With r2SCAN, we obtain for the (001) surface of TlNbO3 [P4mm] a surface formation energy of 0.3 J/m².

Calculations on the (111) orthorhombic IrSi surface with r2SCAN+rVV10 yield a surface formation energy of 2.4 J/m².